First-principles data

hexagonal Na5Pd3Pb4 (P-62m) by r2SCAN meta-GGA => formation energy from the elements -0.29 eV atom⁻¹
orthorhombic CaBiO2I (Cmcm) by GGA-PBE => formation energy from the elements -1.81 eV atom⁻¹
monoclinic RbAlS2 (C2) by r²SCAN+rVV10 => formation energy from the elements -1.46 eV atom⁻¹
Hf4Ta2O13 (P1) by HSE06 hybrid DFT => formation energy from the elements -3.36 eV atom⁻¹
ferropseudobrookite (iron dititanate) by r2SCAN meta-GGA => formation energy from the elements -2.84 eV atom⁻¹
orthorhombic LuTeF (Cmcm) by r²SCAN+rVV10 => formation energy from the elements -2.80 eV atom⁻¹
PbZrO4 (P-421m) by r2SCAN meta-GGA => formation energy from the elements -2.32 eV atom⁻¹
orthorhombic K2ZnSi (Cmcm) by r2SCAN meta-GGA => formation energy from the elements -0.10 eV atom⁻¹